First-principles data

PBEsol on HSE06 geometries predicts that Ga on P's site in zinc-blende InP in F-43m (charge -1, spin 1/2, about C1 symmetry, nucleus: Ga with 4 In at 2.52 to 2.68 Å, part of the defect and with the most spin) has a ∫(ρ↑ − ρ↓) dV over the atom's Voronoi cell of 0.255 electrons. DD-PBE0 on HSE06 geometries gives Tc on Zr's site in monoclinic ZrO2 in P21/c (charge +2, spin 1/2, about C1 symmetry, nucleus: Tc with 7 O at 1.81 to 2.34 Å, part of the defect and with the most spin) a ∫(ρ↑ − ρ↓) dV over the atom's Voronoi cell of 0.790 electrons. PBEsol on HSE06 geometries predicts that the (Cl(O)–Fe(Ga)) defect complex in monoclinic Ga2O3 (charge +1, spin 5/2, on the O site with 3 Ga at a mean 1.91 Å and the Ga site with 6 O at a mean 2.00 Å, about C1 symmetry, nucleus: Fe with 5 O at 1.93 to 2.13 Å and 1 Cl at 2.40 Å, part of the defect and with the most spin) has a ∫(ρ↑ − ρ↓) dV over the atom's Voronoi cell of 4.012 electrons. HSE predicts that the (W(Hf)–O(i)) defect complex in monoclinic HfO2 (charge +1, spin 1/2, about C1 symmetry, nucleus: Hf with 7 O at 2.05 to 2.27 Å, 3.05 Å from the atom with the most spin) (remark: this charge is never the stable one) has a ∫(ρ↑ − ρ↓) dV over the atom's Voronoi cell of -0.009 electrons and an atomic d spin population ρd (PAW sphere) of -0.008 electrons. r²SCAN on HSE06 geometries predicts that Nb(C) in diamond (C) (charge -1, spin 1, about Td symmetry, nucleus: Nb with 12 C at 1.90 to 2.59 Å, part of the defect and with the most spin) has a ∫(ρ↑ − ρ↓) dV over the atom's Voronoi cell of 1.202 electrons. PBEsol on HSE06 geometries gives the (In(Si)–Cr(i)) defect complex in Si (charge +1, spin 2, about Cs symmetry, nucleus: Si with 4 Si at 2.33 to 2.41 Å and 1 Cr at 2.56 Å, 2.56 Å from the atom with the most spin) a ∫(ρ↑ − ρ↓) dV over the atom's Voronoi cell of 0.083 electrons. HSE gives Ga on Hf's site next to N on O's site in HfZrO4 in Pc (polar orthorhombic phase, Hf and Zr in alternate (001) planes, charge -1, spin 1/2, on the O site with 2 Hf and 1 Zr at a mean 2.11 Å, about C1 symmetry, nucleus: Hf with 6 O at 2.03 to 2.29 Å and 1 N at 2.22 Å, 2.22 Å from the atom with the most spin) (remark: this charge is never the stable one) a ∫(ρ↑ − ρ↓) dV over the atom's Voronoi cell of -0.007 electrons, a s-projected spin magnetization within the atom's PAW sphere of -0.001 electrons, a local p-channel spin population (PAW-sphere projection) of -0.001 electrons and an atomic d spin population ρd (PAW sphere) of -0.009 electrons. DD-PBE0 on HSE06 geometries gives the (Ga(Sn)–V(O)) defect complex in rutile SnO2 in P42/mnm, #136 (charge +2, spin 1/2, about Cs symmetry, nucleus: Sn with 6 O at 2.02 to 2.20 Å, 2.2 Å from the atom with the most spin) a ∫(ρ↑ − ρ↓) dV over the atom's Voronoi cell of -0.006 electrons.